Calculated properties

Within MACE-MPA-0 (machine-learned potential), La2YLuO6 [Pm] is found to have a minimum optical phonon frequency ω_min at the Γ point (imaginary modes negative) of 70.23 cm-1. Within B3LYP, BaPbZr2O6 [#123] is found to have a calculated bandgap of 4.9 eV. ordered W0.5Mo0.5 [#166] was studied in MS2, where its density of states within about 0.2 eV of the Fermi energy equals 0.751 states/eV per atom and its average electron speed at the Fermi level equals 6.802 10⁵ m/s. Within DFT (PBEsol), Li2TaSbO6 [R3] (+1.2% biaxial strain in the (11-20) plane) (remark: doubtful) is found to have a directional harmonic mean hole mass ⟨1/mh*⟩⁻¹ of 2.157 m₀. ordered Hf0.2Zr0.6Ti0.2N [#8] was studied in r2SCAN meta-GGA, where its density of states within about 0.2 eV of the Fermi energy equals 0.363 states/eV per atom. Within DFT (PBE), MnCoNi [#156] (remark: doubtful) is found to have a calculated bandgap of 0.0 eV. TaNbSe5 [I4mm] (at 6 GPa) was studied in DFT (PBEsol), where its average volume per atom equals 26 A^3/atom. Within PBE0@PBE, BAlN2 [#187] is found to have a calculated lowest direct band-gap energy E_dir of 5.078 eV. Within SevenNet-l3i5 (machine-learned potential), MnVAsP [#156] (remark: without LO-TO splitting) is found to have a highest-frequency Γ mode without LO–TO splitting of 344 cm-1. Within DFT (PBEsol), MgHf2O5 [#63] (+1% biaxial strain in the (010) plane, other dimensions held) is found to have an average in-plane stress (σxx + σyy)/2 (tensile > 0) of 3.467 GPa. Ba2HfPbO6 [#123] (+0.75% biaxial strain in the (001) plane) was studied in PET-OMAD-S (machine-learned potential), where its strain energy equals 1.538 meV/atom and its average in-plane stress (σxx + σyy)/2 (tensile > 0) equals 2.154 GPa. RbKSn2O3 [#166] was studied in LDA (VWN), where its calculated bandgap equals 0.9 eV. Within PBE+SOC, ordered Sn0.5Ge0.5Se0.5Te0.5 [#31] (+0.75% uniaxial strain along [100]) is found to have a calculated lowest direct band-gap energy E_dir of 0.446 eV. rubidium cadmium trifluoride (RbCdF3) [#221] (on the lattice of CsCdF3) was studied in DFT (PBE) (remark: without LO-TO splitting), where its highest-frequency Γ mode without LO–TO splitting equals 338 cm-1. Within MACE-MPA-0 (machine-learned potential), SrPbRu2O6 [#38] (remark: without LO-TO splitting) is found to have a highest-frequency Γ mode without LO–TO splitting of 511 cm-1. CsPt2Te3 [#166] was studied in HSE06@PBE, where its calculated bandgap equals 1.1 eV. W3MoS2Se6 [P3m1] (+0.8% biaxial strain in the (0001) plane) was studied in GFN1-xTB (tight binding), where its calculated lowest direct band-gap energy E_dir equals 0.383 eV. Within r2SCAN meta-GGA, MnFeCo2Ni4 [Pmm2] (+4.5% shear strain between [010] and [001]) is found to have a density of states within about 0.2 eV of the Fermi energy of 0.612 states/eV per atom, an electron spin polarization in an energy window around EF of -53.78 % and a largest on-site spin moment of 3.395 Bohr magnetons. ordered Ge0.75Si0.25O2 [#65] (+0.5% biaxial strain in the (001) plane) was studied in TASK, where its CBM effective mass equals 0.34 m₀. Within DFT (PBE), SrZnH2F2 [#65] is found to have a directional harmonic mean hole mass ⟨1/mh*⟩⁻¹ of 0.416 m₀. silicon (Si) [#221] was studied in DFT (PBE), where its C44 equals 12.45 GPa and its Poisson's ratio from the Hill-averaged bulk and shear moduli equals 0.373. Experiment gives Si (Fd-3m) a Poisson's ratio of 0.28 (298 K). Within PET-OMat-S (machine-learned potential), RuCoPd2Si8 [#10] (remark: doubtful: it relaxed to a cell whose proportions differ from the given one's by over 8%) is found to have a bulk modulus B of 140 GPa. Within rev-vdW-DF2, SnReSe4 [#187] is found to have a cell parameter a of 3.585 Å, a c of 12.38 Å, a mass density of 7.481 g/cc, a mean nearest-neighbor separation of 2.649 Å, a shortest bond length from Re to its first coordination sphere of 2.566 Å and a longest center-to-vertex distance in the Re coordination polyhedron of 2.566 Å. ordered Cd0.5Hg0.5S0.25Te0.75 [#6] (-2.4% biaxial strain in the (100) plane) was studied in DFT (PBEsol), where its longest center-to-vertex distance in the Hg coordination polyhedron equals 2.820 Å and its out-of-plane strain normal to (100) equals 3.345 %. Within WC, Cs4PdNiSb4 [#12] (on the lattice of Cs4PdNiAs4) is found to have a calculated bandgap of 0.0 eV. Within GFN1-xTB (tight binding), SiC7 [P-43m] is found to have a bulk modulus B of 393 GPa. Within AM05, NbMoAs2 [#187] (+2.4% shear strain between [1-100] and [11-20]) is found to have a density of states within about 0.2 eV of the Fermi energy of 0.702 states/eV per atom, a strain energy of 2.033 meV/atom and a shear stress σs of 1.625 GPa. ordered CuIn0.5Ga0.5O2 [#164] was studied in SevenNet-l3i5+D3(BJ) (machine-learned potential), where its heat of formation equals -1.2 eV/atom. Within r2SCAN meta-GGA, a sheet of WS2 is found to have a valence band maximum below the vacuum level of 5.9 eV. ordered In0.5Ga0.5As0.5Sb0.5 [#6] (+3% shear strain between [100] and [010]) was studied in PET-OMAD-S (machine-learned potential), where its strain energy equals 2.123 meV/atom and its shear stress σs equals 0.793 GPa. Within rev-vdW-DF2, Ge2As2STe4 [#160] (+2% biaxial strain in the (0001) plane, other dimensions held) is found to have a mean nearest-neighbor separation of 2.808 Å, a shortest bond length from As to its first coordination sphere of 2.850 Å and a longest center-to-vertex distance in the As coordination polyhedron of 3.054 Å. Within SCAN, a sheet of W3S4Se2 is found to have a directional harmonic mean hole mass ⟨1/mh*⟩⁻¹ of 0.408 m₀.